{"compound": "monoclinic Hf0.5Zr0.5O2, space group P21/c", "system": "epitaxially strained to the (101) plane of the polar phase at +2% biaxial strain, in its own lowest-energy orientation, single Hf16Zr16O64 SQS", "method": "r²SCAN+rVV10", "remark": "not checked against measurements", "film energy relative to the polar orthorhombic phase (Pca2_1) film [meV per formula unit]": 17.2}
{"compound": "Hf0.5Zr0.5O2 in the tetragonal P42/nmc structure with Ca replacing 6.25% of the cations, charge-balanced by vacancies on 3.12% of the O sites", "system": "epitaxially strained to the (001) plane of the polar phase at 0% biaxial strain, in its own lowest-energy orientation, single Hf15Zr15Ca2O62 SQS", "method": "DFT-LDA", "remark": "the same calculation in r2SCAN+rVV10 missed its lab check; the tetragonal cell is distorted, and is tetragonal only on average", "film energy relative to the polar orthorhombic phase (Pca2_1) film [meV per formula unit]": -13.5}
{"compound": "ZrO2 in the tetragonal P42/nmc structure with La replacing 12.5% of the cations, charge-balanced by vacancies on 3.12% of the O sites", "system": "epitaxially strained to the (001) plane of the polar phase at +2% biaxial strain, in its own lowest-energy orientation, single Zr28La4O62 SQS", "method": "HSE06 on r²SCAN+rVV10 geometries", "remark": "the same calculation in r2SCAN+rVV10 missed its lab check; the polar phase is strongly distorted; the tetragonal cell is distorted, and is tetragonal only on average", "film energy relative to the polar orthorhombic phase (Pca2_1) film [meV per formula unit]": -28.2}
{"compound": "O-deficient, Ba-doped monoclinic Hf0.5Zr0.5O2 (P21/c), 3.12% of cation sites holding Ba and 1.56% of O sites empty for charge neutrality", "system": "epitaxially strained to the (001) plane of the polar phase at -2% biaxial strain, in its own lowest-energy orientation, single Zr16Hf15BaO63 SQS", "method": "r2SCAN meta-GGA", "remark": "not checked against measurements", "film energy relative to the polar orthorhombic phase (Pca2_1) film [meV per formula unit]": -29.6}
{"compound": "Hf0.5Zr0.5O2 in the tetragonal P42/nmc structure with Sr replacing 3.12% of the cations, charge-balanced by vacancies on 1.56% of the O sites", "system": "epitaxially strained to the (001) plane of the polar phase at +1% biaxial strain, in its own lowest-energy orientation, single Zr16Hf15SrO63 SQS", "method": "r²SCAN+rVV10", "remark": "this method missed its lab check; the tetragonal cell is distorted, and is tetragonal only on average", "film energy relative to the polar orthorhombic phase (Pca2_1) film [meV per formula unit]": 34.1}
{"compound": "HfO2:Ce (12.5 cat%) in the monoclinic P21/c phase", "system": "epitaxially strained to the (111) plane of the polar phase at 0% biaxial strain, in its own lowest-energy orientation, single Hf28Ce4O64 SQS", "method": "DFT (PBEsol)", "remark": "not checked against measurements; the monoclinic phase is strongly distorted", "film energy relative to the polar orthorhombic phase (Pca2_1) film [meV per formula unit]": 36.1}
{"compound": "Hf0.5Zr0.5O2:Ce (12.5 cat%) in the monoclinic P21/c phase", "system": "epitaxially strained to the (001) plane of the polar phase at 0% biaxial strain, in its own lowest-energy orientation, single Hf14Zr14Ce4O64 SQS", "method": "DFT-LDA", "remark": "not checked against measurements", "film energy relative to the polar orthorhombic phase (Pca2_1) film [meV per formula unit]": -8.6}
{"compound": "ZrO2 in the tetragonal P42/nmc structure with Nd replacing 6.25% of the cations, charge-balanced by vacancies on 1.56% of the O sites", "system": "epitaxially strained to the (001) plane of the polar phase at -2% biaxial strain, in its own lowest-energy orientation, single Zr30Nd2O63 SQS", "method": "DFT (PBEsol)", "remark": "the same calculation in r2SCAN+rVV10 missed its lab check", "film energy relative to the polar orthorhombic phase (Pca2_1) film [meV per formula unit]": -11.8}
{"compound": "ZrO2 in the tetragonal P42/nmc structure with Ga replacing 6.25% of the cations, charge-balanced by vacancies on 1.56% of the O sites", "system": "epitaxially strained to the (001) plane of the polar phase at -1% biaxial strain, in its own lowest-energy orientation, single Zr30Ga2O63 SQS", "method": "r2SCAN meta-GGA", "remark": "the same calculation in r2SCAN+rVV10 missed its lab check", "film energy relative to the polar orthorhombic phase (Pca2_1) film [meV per formula unit]": -1.6}
{"compound": "O-deficient, Sc-doped monoclinic HfO2 (P21/c), 6.25% of cation sites holding Sc and 1.56% of O sites empty for charge neutrality", "system": "epitaxially strained to the (111) plane of the polar phase at -1% biaxial strain, in its own lowest-energy orientation, single Hf30Sc2O63 SQS", "method": "DFT (PBEsol)", "remark": "not checked against measurements; the monoclinic phase is strongly distorted", "film energy relative to the polar orthorhombic phase (Pca2_1) film [meV per formula unit]": 17.1}
{"compound": "polar Pca2₁ phase of ZrO2 with 12.5 cat.% Gd and compensating vacancies on 3.12% of O sites", "system": "epitaxially strained to the (111) plane of the polar phase at 0% biaxial strain, in its own lowest-energy orientation, single Zr28Gd4O62 SQS", "method": "DFT-LDA", "remark": "not checked against measurements; a more distorted form of the stress-free polar phase is lower", "film energy relative to the polar orthorhombic phase (Pca2_1) film [meV per formula unit]": 0.0}
{"compound": "O-deficient, Al-doped monoclinic Hf0.5Zr0.5O2 (P21/c), 12.5% of cation sites holding Al and 3.12% of O sites empty for charge neutrality", "system": "epitaxially strained to the (111) plane of the polar phase at 0% biaxial strain, in its own lowest-energy orientation, single Hf14Zr14Al4O62 SQS", "method": "r²SCAN+rVV10", "remark": "not checked against measurements; the polar phase is strongly distorted; a more distorted form of the stress-free polar phase is lower; the monoclinic phase is strongly distorted", "film energy relative to the polar orthorhombic phase (Pca2_1) film [meV per formula unit]": 2.4}
{"compound": "O-deficient, La-doped monoclinic ZrO2 (P21/c), 6.25% of cation sites holding La and 1.56% of O sites empty for charge neutrality", "system": "epitaxially strained to the (001) plane of the polar phase at -1% biaxial strain, in its own lowest-energy orientation, single Zr30La2O63 SQS", "method": "HSE06 on r²SCAN+rVV10 geometries", "remark": "not checked against measurements", "film energy relative to the polar orthorhombic phase (Pca2_1) film [meV per formula unit]": -23.2}
{"compound": "HfO2:Ti (12.5 cat%) in the monoclinic P21/c phase", "system": "epitaxially strained to the (111) plane of the polar phase at 0% biaxial strain, in its own lowest-energy orientation, single Hf28Ti4O64 SQS", "method": "r²SCAN+rVV10", "remark": "not checked against measurements; the monoclinic phase is strongly distorted", "film energy relative to the polar orthorhombic phase (Pca2_1) film [meV per formula unit]": 20.6}
{"compound": "P42/nmc tetragonal ZrO2 containing 6.25% cerium on the metal sites", "system": "epitaxially strained to the (111) plane of the polar phase at +1% biaxial strain, in its own lowest-energy orientation, single Zr30Ce2O64 SQS", "method": "HSE06 on r²SCAN+rVV10 geometries", "remark": "the same calculation in r2SCAN+rVV10 missed its lab check", "film energy relative to the polar orthorhombic phase (Pca2_1) film [meV per formula unit]": 21.4}
{"compound": "P42/nmc tetragonal HfO2 containing 6.25% titanium on the metal sites", "system": "epitaxially strained to the (111) plane of the polar phase at -2% biaxial strain, in its own lowest-energy orientation, single Hf30Ti2O64 SQS", "method": "DFT (PBEsol)", "remark": "the same calculation in r2SCAN+rVV10 missed its lab check; the tetragonal cell is distorted, and is tetragonal only on average", "film energy relative to the polar orthorhombic phase (Pca2_1) film [meV per formula unit]": 14.0}
{"compound": "HfO2:N in the monoclinic P21/c phase, N on 3.12% of the anion sublattice, compensating V_O on 1.56% of sites", "system": "Hf32O61N2 supercell in its lowest-energy orientation, clamped to the -2% biaxially strained (111) plane of the polar phase", "method": "HSE06 on r²SCAN+rVV10 geometries", "remark": "not checked against measurements; the monoclinic phase is strongly distorted", "film energy relative to the polar orthorhombic phase (Pca2_1) film [meV per formula unit]": -22.1}
{"compound": "O-deficient, Ga-doped monoclinic ZrO2 (P21/c), 12.5% of cation sites holding Ga and 3.12% of O sites empty for charge neutrality", "system": "epitaxially strained to the (001) plane of the polar phase at 0% biaxial strain, in its own lowest-energy orientation, single Zr28Ga4O62 SQS", "method": "HSE06 on r²SCAN+rVV10 geometries", "remark": "not checked against measurements; the polar phase is strongly distorted", "film energy relative to the polar orthorhombic phase (Pca2_1) film [meV per formula unit]": -20.5}
{"compound": "tetragonal (P42/nmc) ZrO2 with N on 3.12% of the anion sites and compensating vacancies on 1.56% of the O sites", "system": "clamped to the polar phase's (111) plane at 0% biaxial strain, in its own lowest orientation, Zr32O61N2 cell", "method": "DFT (PBEsol)", "remark": "the same calculation in r2SCAN+rVV10 missed its lab check", "film energy relative to the polar orthorhombic phase (Pca2_1) film [meV per formula unit]": 12.6}
{"compound": "antipolar Pbca phase of ZrO2 with 12.5% Ce substitution on the cation sublattice", "system": "epitaxially strained to the (001) plane of the polar phase at +2% biaxial strain, in its own lowest-energy orientation, single Zr28Ce4O64 SQS", "method": "r2SCAN meta-GGA", "remark": "not checked against measurements", "film energy relative to the polar orthorhombic phase (Pca2_1) film [meV per formula unit]": -2.4}